transition-state theory on optB88-vdW//r²SCAN+rVV10 (no better than guessing on published processes) predicts that the initial uptake of tetrakis(dimethylamido)hafnium after the inhibitor isopropanol (100 Pa; a layer with a one-molecule gap in each cell wherever it stays) on bare W(110) versus amorphous Si3N4 with 4.3 NH2 and 4.3 NH per nm² (precursor at 10 Pa) (remark: r2SCAN+rVV10 missed its lab check on sticking probabilities; first steps on ideal surfaces, not a film's selectivity; one patch of a glass that a learned potential made; the slab has a lower form; this approach missed its lab check on selectivity; uptake on Si3N4 is rough; uptake on W(110) is rough) has a log10 of the uptake selectivity for W(110) over Si3N4 (ratio of rates) at 150 °C of -11.4, a log10 of the uptake selectivity for W(110) over Si3N4 (ratio of rates) at 250 °C of -9.6 and a log10 of the uptake selectivity for W(110) over Si3N4 (ratio of rates) at 350 °C of -8.1.